Simulation summary

crystal	space group	system	functional	result
Co6LiZnGa4	I4/mmm	+1% equibiaxial strain in (100)	r2SCAN	unit cell dimension c 17.02 angstrom; ρ 8.497 g/cc; mean nearest-neighbour (NN) spacing 2.425 angstrom; shortest center-to-vertex distance in the Li coordination polyhedron 2.462 angstrom; first-shell Li bond distance (max.) 2.845 angstrom; strain component in the direction normal to (100) -0.591 %
Co4Ag3	R-3m	+0.75% uniaxial strain parallel to [11-20]	r2SCAN	unit cell dimension c 46.20 angstrom; ρ 9.668 g/cc; mean nearest-neighbour (NN) spacing 2.510 angstrom; shortest center-to-vertex distance in the Ag coordination polyhedron 2.677 angstrom; first-shell Ag bond distance (max.) 2.971 angstrom; avg. transverse strain εT -0.254 %
La2Y3LuO9	P3m1	+0.8% equibiaxial strain in (10-10)	HSE06	unit cell dimension c 17.94 angstrom; ρ 6.645 g/cc; mean nearest-neighbour (NN) spacing 2.298 angstrom; shortest center-to-vertex distance in the O coordination polyhedron 2.215 angstrom; first-shell O bond distance (max.) 3.189 angstrom; strain component in the direction normal to (10-10) -1.023 %
GaAl3BP5	R3m	+0.5% biaxial strain in the (10-10) plane	r2SCAN	unit cell dimension c 46.52 angstrom; ρ 2.783 g/cc; mean nearest-neighbour (NN) spacing 2.247 angstrom; shortest center-to-vertex distance in the B coordination polyhedron 1.976 angstrom; first-shell B bond distance (max.) 1.976 angstrom; strain component in the direction normal to (10-10) -0.324 %